First-principles data

Q: What does r2SCAN on HSE06 geometries give for the C$_\text{Si}$–V$_\text{N}$ center in beta-silicon nitride (charge -2, spin 1/2, on the N site with 3 Si at a mean 1.74 Å, about C1 symmetry, nucleus: N with 2 Si at 1.62 Å, 2.71 Å from the atom with the most spin)?
A: The quadrupole coupling eQVzz/h of ¹⁴N is 0.89 MHz and the net spin on the atom (in its Voronoi cell) is 0.024 electrons.

Q: What does r2SCAN on HSE06 geometries give for the V$_\text{N}$ defect in gallium nitride (charge 0, spin 1/2, about Cs symmetry, nucleus: N with 4 Ga at 1.94 to 1.95 Å, 3.82 Å from the atom with the most spin, mean of 2 alike) (remark: the sign means little, as η is near 1)?
A: The quadrupole coupling eQVzz/h of ¹⁴N is 0.32 MHz.

Task: estimate the r2SCAN on HSE06 geometries result for the O$_\text{N}$–V$_\text{Al}$ center in aluminum nitride (charge -1, spin 1/2, about C1 symmetry, nucleus: N with 3 Al at 1.86 to 1.88 Å, with the most spin).
Answer: quadrupole coupling eQVzz/h of ¹⁴N 4.88 MHz and net spin on the atom (in its Voronoi cell) 0.741 electrons